Calculated properties

Co3Ni2Ag (P-6m2), (11-20) surface, 7.6 Å film / HSE06 (remark: doubtful: it includes the strain energy of another functional's geometry) / surface energy γ 1.11 J m-2
Mo4GaSe8 (I-4m2), S_{Se} defect (3-fold site), 1 out of 16 / r²SCAN+D3(BJ)-ATM (remark: doubtful: it includes the strain energy of another functional's geometry) / substitutional energy -0.85 eV
ScCoFeGe2 (100) surface (I-4m2), d_slab = 5.8 Å / LDA / DOS near EF (about ±0.2 eV) 0.919 states/eV per atom / spin polarization near the Fermi level -20.49 % / highest spin magnetic moment among all atomic sites 1.861 μB
YbGa2Al2 (I4/mmm) / TM / mean atomic volume 18.6 Å³ per atom
RuIr2Co (I-4m2), neutral V_{Ir} defect (site 1 of 2), vs. pure elements, 32 atoms/cell / HSE06 (remark: doubtful: it includes the strain energy of another functional's geometry) / defect formation energy -6.36 eV
wurtzite magnesium sulphide (11-20) surface (P6_3mc), d_slab = 10.1 Å / r²SCAN+D4 / calculated band-gap energy 4.08 eV
Sc2ZrN3 (001) surface (Immm), d_slab = 9.5 Å / PBEsol / surface energy γ 2.78 J m-2
Y2TaNbO8 (C2) / optB88-vdW / ΔEf -3.69 eV atom⁻¹
NbBr2I2 (Immm), S_{I} defect (site 1 of 2), 1 out of 16 / HSE06+SOC / calculated max. energy gap near EF 1.337 eV / calculated occupied-unoccupied gap 1.337 eV / total spin moment per cell 0.997 μB / highest spin magnetic moment among all atomic sites 0.382 μB / maximum absolute local orbital moment 0.010 μB
Ca2MgO3 (P-3m1), Cu_{Mg} defect, 1 out of 4 / r2SCAN / substitutional energy 4.95 eV
SrRh2SiAs (I4mm) / r2SCAN / lattice constant a 4.137 Å / length of lattice vector c 10.79 Å
InGa3Se3S (Pm) / PET-OMat-S+D3(BJ) (machine-learned potential) / arithmetic mean of the Voigt and Reuss shear moduli 17.70 GPa / VRH-averaged elastic modulus E 44.43 GPa / Poisson's ratio (Voigt–Reuss–Hill average) 0.255